Calculated properties

We ran RPA@r2SCAN on NbW3 [Pm-3n] and found that its ΔH_mix from the Pm-3n end members W and Nb is 82.70 meV atom⁻¹.